1. Al2O3 on cation-terminated In0.5Ga0.5As(001), O atom (bonded to 3 Al at 1.75 to 1.84 Å; 1.7 Å from the defect's centre; 2.2 Å into the amorphous Al2O3 from the interface) at an O vacancy (charge +2; 1.7 Å into the amorphous Al2O3 from the interface) in a stack: HSE06 (remark: one small model of the interface; the alloy is an ordered stand-in) ground-state IAO charge of O -0.89 e
2. vacancy on the Si site near the Al₂O₃-on-4H-SiC(0001) interface, Si-face (0001) 4H-SiC/Al₂O₃ interface 1, 0.8 Å into the 4H-SiC, 3C+1O coordination: HISS (remark: one site in one model; a metastable level in HSE06; the defect moves or rebonds away from this site; includes a wider rearrangement of the stack; a broken-symmetry spin state; the same calculation in HSE06 missed its lab check) E_t − E_v (0/-1), 4H-SiC 1.37 eV
3. Ni₃Si (space group Pm3̄m), vacancy-assisted rhodium migration, substituting for Ni, as a complex with a vacant Ni site: PBEsol on r2SCAN geometries (remark: not checked against measurements; an upper bound; activation energies built on it missed their lab check) E_m (3D) 1.20 eV, energy of the highest solute–vacancy exchange transition state above the lowest-energy solute–vacancy pair 1.09 eV
4. non-crystalline In–Ga–Zn oxide with [In]:[Ga]:[Zn] = 2:1:2, O atom (bonded to 1 In, 1 Ga and 1 Zn; 2.79 Å from the defect) at an O vacancy (charge +2; the missing O was bonded to 2 In and 1 Ga; nearest metals Ga at 2.0 Å, In at 2.4 Å, In at 2.4 Å, Zn at 3.1 Å and Ga at 3.3 Å): r2SCAN (remark: not checked against measurements; a learned potential made the glass; without the cell's charged background, about 0.2 eV higher per unit of positive charge; with the core hole its sign may differ) initial-state ΔBE(O 1s) vs. the O mean in the defect-free film 0.37 eV, ΔE_B(O 1s, initial state) with respect to the same site in the defect-free cell 0.58 eV
5. a-SiOₓ (x = 1.75, Si₄₀O₇₀ model), one He atom, at one cell's bottleneck, in a ring of 10 Si and 9 O atoms, centred 2.19 Å from the nearest atom of the undisturbed glass, closest contact He to O 2.36 Å: transition-state theory on r2SCAN+rVV10 (remark: not checked against measurements; the glass is a bond-switching model; uncertain by an order of magnitude or more; a real film may be far more permeable) log₁₀[P/(mol m⁻¹ s⁻¹ Pa⁻¹)] (that cell, dilute gas, 25 °C) -17.8, log₁₀[P/(mol m⁻¹ s⁻¹ Pa⁻¹)] (that cell, dilute gas, 200 °C) -16.1, log₁₀[P/(mol m⁻¹ s⁻¹ Pa⁻¹)] (that cell, dilute gas, 400 °C) -15.2, log₁₀[P/(mol m⁻¹ s⁻¹ Pa⁻¹)] (that cell, dilute gas, 900 °C) -14.2
6. amorphous indium zinc oxide with an atomic In:Zn ratio of 5:1, O atom (bonded to 3 In and 1 Zn; 3.72 Å from the defect) at an O vacancy (charge +2; the missing O was bonded to 3 In; nearest metals In at 1.9 Å, In at 2.0 Å, In at 2.2 Å, In at 3.7 Å and In at 3.9 Å): r2SCAN (remark: not checked against measurements; a learned potential made the glass; without the cell's charged background, about 0.2 eV higher per unit of positive charge; with the core hole its sign may differ) initial-state ΔBE(O 1s) vs. the O mean in the defect-free film -0.12 eV, ΔE_B(O 1s, initial state) with respect to the same site in the defect-free cell -0.15 eV
7. amorphous Ga-Zn oxide (Ga:Zn = 1:5), O atom (bonded to 4 Zn; 3.18 Å from the defect) at interstitial H (charge -1; as H on metal; nearest metals Zn at 1.8 Å, Zn at 1.8 Å, Zn at 2.6 Å, Zn at 2.8 Å and Zn at 2.8 Å): LAK on r2SCAN geometries (remark: such values missed their lab check; a learned potential made the glass; usually not the lowest form at this charge) oxygen-17 quadrupolar coupling C_Q 2.14 MHz
8. amorphous In-Ga-Zn oxide (In:Ga:Zn = 10:1:1), In atom (bonded to 6 O; to 5 O without the defect; 2.80 Å from the defect) at interstitial H (charge -1; as a hydroxyl; nearest metals In at 2.4 Å, In at 2.7 Å, In at 2.8 Å, Ga at 2.9 Å and In at 3.4 Å): HSE06 on r2SCAN geometries (remark: such values missed their lab check, which had only other elements; a learned potential made the glass; the structure isn't a minimum in HSE06; it may ionize in a larger cell; metals trap two of the electrons, and in HSE06 such forms are almost never as stable as charge +1; includes a lasting rearrangement of the glass) C_Q(¹¹⁵In) 479 MHz